Simulation summary

compound  space group  functional  bulk modulus [GPa]  lab value
CsCl-type TmZn  -  optB86b-vdW  71  bulk modulus 70.7 GPa (300 K)
cubic GdB6  Pm-3m  BLYP  160  bulk modulus 190 GPa (single crystal, 298 K, X-ray compression)
cubic RbBH4  F-43m  HSEsol  14  RbBH4 (Fm-3m): bulk modulus 14.5 GPa
ReB4  P63/mmc  r²SCANh  332  -